Calculated properties

| Crystal | Symmetry | System | Functional | Result |
|---|---|---|---|---|
| TiCr$_2$ | Fd$\bar{3}$m | substitutional Cu on the Ti site, 1-in-8 replacement | r²SCAN | a-axis lattice constant 6.783 Å; doped-site bond distance d$_{avg}$, averaged over the 16 nearest neighbours 2.838 Å; ΔV/V (per-atom volumes) -1.147 % |
| In$_3$SbSe$_2$ | I4/mmm | neutral In-on-Sb antisite defect, periodic cell with 30 atoms | HSE | mean density of states in a window of roughly ±0.4 eV centred on E$_F$ 0.266 states/eV per atom |
| Ti$_2$Rh$_3$Cu | P$\bar{3}$m1 | - | optB88-vdW | mean density of states in a window of roughly ±0.4 eV centred on E$_F$ 0.457 states/eV per atom |
| V$_2$PdCu | P4/mmm | substitutional Ag on the Cu site, 1-in-8 replacement | GGA-PBEsol | mean density of states in a window of roughly ±0.4 eV centred on E$_F$ 1.024 states/eV per atom |